DFT results

MgZr2O5 in Cmcm, (023) surface
functional: r2SCAN meta-GGA
surface energy per unit area: 1.07 J/m2

Ga₄Se₃ in Pnnm
functional: HSE06 hybrid DFT
calculated minimum direct energy gap: 0.82 eV
calculated band-gap energy (incl. SOC): 0.80 eV

ordered Ga₀.₂Al₀.₈Sb in Imm2
functional: Boltzmann equation in r2SCAN+rVV10
relative coherence contribution to the lattice thermal conductivity at 300 K (BTE, r2SCAN): 0.46 %
lattice thermal conductivity anisotropy ratio κ_max/κ_min at 300 K (BTE, r2SCAN): 1.28
smallest principal value of the lattice thermal conductivity tensor at 300 K from the Boltzmann transport equation with r²SCAN: 32.62 W/(m K)
r2SCAN BTE mode-averaged phonon linewidth normalized by frequency at 300 K: 0.32 %
average lattice thermal conductivity at 300 K (r2SCAN+rVV10): 37.02 W/(m K)

Cs8AuTl6In5 in C2/c
functional: r2SCAN+rVV10
average volume per atom: 42.7 Å^3/atom

CsHgAlTe₃ in C2/c
functional: HSE06 hybrid DFT
calculated minimum direct energy gap: 2.06 eV

BaPt₂Au in R3̄m
functional: DFT (PBEsol)
average volume per atom: 24.8 Å^3/atom

SiTe₄ in P4̄
functional: r2SCAN+rVV10
bulk modulus K: 18 GPa

B₈AsP in R3m, (0001) face
functional: r2SCAN+rVV10
remark: may be polar
surface energy per unit area: 2.51 J/m2